First-principles data

DLPNO-CCSD(T)/CBS//B3LYP-D4 plus ωB97M-V/SMD solvation run on solution-phase reaction HCl + Zn(OH)(OIn(OH)2(H2O))(H2O)2 → In(OH)3(H2O) + ZnCl(OH)(H2O)2 (H2O solvent), pure water as a continuum only, non-dissociated solutes at 1 mol/L (remark: checked against only a few measurements) finished: reaction free energy at 25 °C = -48.4 kJ mol⁻¹
ωB97M-V/SMD//B3LYP-D4 run on transformation of CH3COOH + Si(OH)3(OSiH3) into Si(OH)3(OC(O)(CH3)) + SiH3(OH) with H2O as the solvent, pure water as a continuum only, non-dissociated solutes at 1 mol/L (remark: checked against only a few measurements) finished: reaction free energy at 25 °C = 28.0 kJ mol⁻¹, electronic energy of reaction = 27.3 kJ mol⁻¹
LC-ωPBE-D3(BJ)/SMD//B3LYP-D4 run on aqueous reaction H3PO4 + Zn(OH)(OGa(OH)2(H2O))(H2O)2 → Zn(OH)(OP(O)(OH)2)(H2O)2 + Ga(OH)3(H2O), pure water as a continuum only, non-dissociated solutes at 1 mol/L (remark: checked against only a few measurements) finished: reaction free energy at 25 °C = -9.7 kJ mol⁻¹
PBE0-D3(BJ)/SMD//B3LYP-D4 run on reaction of HCl with Hf(OH)3(NH2) in water to give NH3 and HfCl(OH)3, pure water as a continuum only, non-dissociated solutes at 1 mol/L (remark: checked against only a few measurements) finished: reaction free energy at 25 °C = -120.5 kJ mol⁻¹
ωB97M-V/SMD//B3LYP-D4 run on the aqueous reaction H2O + GeH(OH)2(GeH3) → H2 + Ge(OH)3(GeH3), undissociated molecules at 1 mol/L in pure water, no explicit solvent (remark: checked against only a few measurements) finished: reaction free energy at 25 °C = -26.3 kJ mol⁻¹, electronic energy of reaction = -11.9 kJ mol⁻¹
LC-ωPBE-D3(BJ)/SMD//B3LYP-D4 run on reaction of H2O2 with Si(OH)(GeH3)3 in water to give H2O and Si(OH)(GeH3)2(OGeH3), pure water as a continuum only, non-dissociated solutes at 1 mol/L (remark: checked against only a few measurements) finished: reaction free energy at 25 °C = -439.2 kJ mol⁻¹
ωB97M-V/SMD//B3LYP-D4 run on transformation of Si(OH)3(OGe(OH)3) into Si(OH)4 and GeCl(OH)3 by reaction with HCl under aqueous conditions, pure water as a continuum only, non-dissociated solutes at 1 mol/L (remark: checked against only a few measurements) finished: reaction free energy at 25 °C = -30.9 kJ mol⁻¹, electronic energy of reaction = -24.4 kJ mol⁻¹
LC-ωPBE-D3(BJ)/SMD//B3LYP-D4 run on reaction of HF with Si(OH)3(OSiH3) in water to give H2O and SiF(OH)2(OSiH3), pure water as a continuum only, non-dissociated solutes at 1 mol/L (remark: checked against only a few measurements; the continuum hydrates HF too weakly) finished: reaction free energy at 25 °C = -31.8 kJ mol⁻¹
r²SCAN-D4/SMD//B3LYP-D4 run on reaction of H2O with SiH(OH)(SiH3)2 in water to give Si(OH)2(SiH3)2 and H2, pure water as a continuum only, non-dissociated solutes at 1 mol/L (remark: checked against only a few measurements) finished: reaction free energy at 25 °C = -76.7 kJ mol⁻¹
r²SCAN-D4/SMD//B3LYP-D4 run on the aqueous reaction H2O2 + Sn(OH)3(OIn(OH)2(H2O)) → In(OH)2(OOH)(H2O) + Sn(OH)4, undissociated molecules at 1 mol/L in pure water, no explicit solvent (remark: checked against only a few measurements) finished: reaction free energy at 25 °C = 10.5 kJ mol⁻¹
ωB97M-V/SMD//B3LYP-D4 run on reaction of SiF2(SiH3)2 with NH3 in water to give SiF2(NH2)(SiH3) and SiH4, pure water as a continuum only, non-dissociated solutes at 1 mol/L (remark: checked against only a few measurements) finished: reaction free energy at 25 °C = -93.8 kJ mol⁻¹, electronic energy of reaction = -86.1 kJ mol⁻¹
DLPNO-CCSD(T)/CBS//B3LYP-D4 plus ωB97M-V/SMD solvation run on reaction of HF with GaCl2(NH2)(H2O) in water to give NH3 and GaFCl2(H2O), pure water as a continuum only, non-dissociated solutes at 1 mol/L (remark: checked against only a few measurements; the continuum hydrates HF too weakly) finished: reaction free energy at 25 °C = 20.2 kJ mol⁻¹
ωB97M-V/SMD//B3LYP-D4 run on reaction of H2O2 with Ge(OH)(GeH3)3 in water to give H2O and Ge(OH)(GeH3)2(OGeH3), pure water as a continuum only, non-dissociated solutes at 1 mol/L (remark: checked against only a few measurements) finished: reaction free energy at 25 °C = -363.9 kJ mol⁻¹, electronic energy of reaction = -378.0 kJ mol⁻¹
DLPNO-CCSD(T)/CBS//B3LYP-D4 plus ωB97M-V/SMD solvation run on transformation of Mo(O)2(OH)(OMo(O)2(OH)) into Mo(O)2Cl(OH) and Mo(O)2(OH)2 by reaction with HCl under aqueous conditions, pure water as a continuum only, non-dissociated solutes at 1 mol/L (remark: checked against only a few measurements) finished: reaction free energy at 25 °C = -7.6 kJ mol⁻¹
DLPNO-CCSD(T)/CBS//B3LYP-D4 plus ωB97M-V/SMD solvation run on reaction of H2O with SiH(OH)2(SiH3) in water to give SiH(OH)3 and SiH4, pure water as a continuum only, non-dissociated solutes at 1 mol/L (remark: checked against only a few measurements) finished: reaction free energy at 25 °C = -127.7 kJ mol⁻¹
r²SCAN-D4/SMD//B3LYP-D4 run on reaction of H2O2 with SiF2(OH)(SiH3) in water to give H2O and SiF2(OH)(OSiH3), pure water as a continuum only, non-dissociated solutes at 1 mol/L (remark: checked against only a few measurements) finished: reaction free energy at 25 °C = -530.3 kJ mol⁻¹
ωB97M-V/SMD//B3LYP-D4 run on reaction of HF with In(OH)2(AsH2)(H2O) in water to give AsH3 and InF(OH)2(H2O), pure water as a continuum only, non-dissociated solutes at 1 mol/L (remark: checked against only a few measurements; the continuum hydrates HF too weakly) finished: reaction free energy at 25 °C = -2.2 kJ mol⁻¹, electronic energy of reaction = 9.4 kJ mol⁻¹
DLPNO-CCSD(T)/CBS//B3LYP-D4 plus ωB97M-V/SMD solvation run on transformation of Ti(OH)3(OTiF(OH)2) into TiF(OH)2(OOH) and Ti(OH)4 by reaction with H2O2 under aqueous conditions, pure water as a continuum only, non-dissociated solutes at 1 mol/L (remark: checked against only a few measurements) finished: reaction free energy at 25 °C = 10.7 kJ mol⁻¹
ωB97M-V/C-PCM//B3LYP-D4 run on reaction Si(NH2)(NHSiH3)3 + H3PO4 → NH3 + Si(NHSiH3)3(OP(O)(OH)2) in water, pure water as a continuum only, non-dissociated solutes at 1 mol/L (remark: checked against only a few measurements) finished: reaction free energy at 25 °C = -30.6 kJ mol⁻¹
ωB97M-V/SMD//B3LYP-D4 run on reaction of HBr with InCl2(AsH2)(H2O) in water to give AsH3 and InBrCl2(H2O), pure water as a continuum only, non-dissociated solutes at 1 mol/L (remark: checked against only a few measurements) finished: reaction free energy at 25 °C = -44.5 kJ mol⁻¹, electronic energy of reaction = -44.4 kJ mol⁻¹
DLPNO-CCSD(T)/CBS//B3LYP-D4 plus ωB97M-V/SMD solvation run on reaction of NH2OH with Si(OH)3(CH2SiH3) in water to give SiH3(CH3) and Si(OH)3(ONH2), pure water as a continuum only, non-dissociated solutes at 1 mol/L (remark: checked against only a few measurements) finished: reaction free energy at 25 °C = -83.2 kJ mol⁻¹
DLPNO-CCSD(T)/CBS//B3LYP-D4 plus ωB97M-V/SMD solvation run on the aqueous reaction Si(CH3)(OSiH3)3 + H2SO4 → Si(CH3)(OSiH3)2(OS(O)2(OH)) + SiH3(OH), undissociated molecules at 1 mol/L in pure water, no explicit solvent (remark: checked against only a few measurements) finished: reaction free energy at 25 °C = 15.5 kJ mol⁻¹
LC-ωPBE-D3(BJ)/SMD//B3LYP-D4 run on the aqueous reaction H2O + GeCl3(OGeH3) → GeH3(OH) + GeCl3(OH), undissociated molecules at 1 mol/L in pure water, no explicit solvent (remark: checked against only a few measurements) finished: reaction free energy at 25 °C = 5.3 kJ mol⁻¹
ωB97M-V/C-PCM//B3LYP-D4 run on the aqueous reaction SiF2(CH2SiH3)2 + H2O → SiH3(CH3) + SiF2(OH)(CH2SiH3), undissociated molecules at 1 mol/L in pure water, no explicit solvent (remark: checked against only a few measurements) finished: reaction free energy at 25 °C = -100.7 kJ mol⁻¹
LC-ωPBE-D3(BJ)/SMD//B3LYP-D4 run on reaction between H2O and Ta(O)(OH)2(OTa(O)(OH)2) in water yielding two equivalents of Ta(O)(OH)3, pure water as a continuum only, non-dissociated solutes at 1 mol/L (remark: checked against only a few measurements) finished: reaction free energy at 25 °C = 6.6 kJ mol⁻¹
ωB97M-V/C-PCM//B3LYP-D4 run on reaction H2SO4 + Si(OH)3(NHSiH3) → SiH3(NH2) + Si(OH)3(OS(O)2(OH)) in water, pure water as a continuum only, non-dissociated solutes at 1 mol/L (remark: checked against only a few measurements) finished: reaction free energy at 25 °C = -27.2 kJ mol⁻¹
ωB97M-V/C-PCM//B3LYP-D4 run on reaction of HF with Si(OH)(CH2SiH3)3 in water to give SiH3(CH3) and SiF(OH)(CH2SiH3)2, pure water as a continuum only, non-dissociated solutes at 1 mol/L (remark: checked against only a few measurements) finished: reaction free energy at 25 °C = -142.0 kJ mol⁻¹
PBE0-D3(BJ)/SMD//B3LYP-D4 run on aqueous reaction between Sn(OH)3(OGa(OH)2(H2O)) and H3PO4 that yields P(O)(OH)2(OGa(OH)2(H2O)) plus Sn(OH)4, pure water as a continuum only, non-dissociated solutes at 1 mol/L (remark: checked against only a few measurements) finished: reaction free energy at 25 °C = -38.3 kJ mol⁻¹
PBE0-D3(BJ)/SMD//B3LYP-D4 run on the aqueous reaction H3PO4 + Si(OH)3(OB(OH)2) → P(O)(OH)2(OB(OH)2) + Si(OH)4, undissociated molecules at 1 mol/L in pure water, no explicit solvent (remark: checked against only a few measurements) finished: reaction free energy at 25 °C = 7.2 kJ mol⁻¹
ωB97M-V/SMD//B3LYP-D4 run on the aqueous reaction HCl + Si(OH)2(GeH3)2 → SiCl(OH)2(GeH3) + GeH4, undissociated molecules at 1 mol/L in pure water, no explicit solvent (remark: checked against only a few measurements) finished: reaction free energy at 25 °C = -105.6 kJ mol⁻¹, electronic energy of reaction = -103.5 kJ mol⁻¹
ωB97M-V/SMD//B3LYP-D4 run on the aqueous reaction HBr + InCl2(NH2)(H2O) → NH3 + InBrCl2(H2O), undissociated molecules at 1 mol/L in pure water, no explicit solvent (remark: checked against only a few measurements) finished: reaction free energy at 25 °C = -51.7 kJ mol⁻¹, electronic energy of reaction = -59.6 kJ mol⁻¹
LC-ωPBE-D3(BJ)/SMD//B3LYP-D4 run on the aqueous reaction NH2OH + SiH(OSiH3)3 → Si(ONH2)(OSiH3)3 + H2, undissociated molecules at 1 mol/L in pure water, no explicit solvent (remark: checked against only a few measurements) finished: reaction free energy at 25 °C = -67.6 kJ mol⁻¹